Calculated properties

## Cs<sub>2</sub>MgGeS<sub>4</sub> (space group Fddd)
r2SCAN + spin-orbit coupling results
spin splitting of the valence band: 0.00 meV
spin-splitting coefficient α<sub>VB</sub>: 0.00 eV Å
conduction-electron spin splitting: 0.00 meV
CB spin-splitting coefficient α: 0.00 eV Å

## C<sub>8</sub>H<sub>16</sub>N<sub>2</sub>O<sub>2</sub>S<sub>2</sub> (space group P2<sub>1</sub>/c)
r2SCAN + spin-orbit coupling results
spin splitting of the valence band: 0.00 meV
spin-splitting coefficient α<sub>VB</sub>: 0.00 eV Å
conduction-electron spin splitting: 0.00 meV
CB spin-splitting coefficient α: 0.00 eV Å